Calculated properties

compound & space group & theory & shear modulus G [GPa] & Young modulus [GPa] \\
\hline
La2W2O9 & P-1, #2 & r²SCAN & 43 & 112 \\
PdTe3 & P-3m1 & r²SCAN & 17 & 45 \\
Na3SnGe2P3 & Cm, #8 & r²SCAN & 19 & 49 \\
Na2Lu4Si8PN17 & Cm, #8 & r²SCAN & 101 & 255 \\
Sr2BiInO6 & P2_1/c, #14 & r²SCAN & 65 & 168 \\
Ta2Co2AlGe & P-4m2 & r²SCAN & 71 & 190 \\
LaYAl4 & F-43m, #216 & r²SCAN & 51 & 125 \\
Sc3BO6 & Pnma, #62 & r²SCAN & 86 & 223 \\
ordered Mg0.25Cd0.75S & Pm-3m, #221 & r2SCAN+rVV10 & 43 & 111 \\
ordered NaIn0.5Ga0.5Ge2N4 & P1, #1 & r2SCAN+rVV10 & 78 & 200 \\
strontium tetraborate & P2_12_12, #18 & r²SCAN & 133 & 312 \\
TaNbS3 & Cm, #8 & r²SCAN & 66 & 162 \\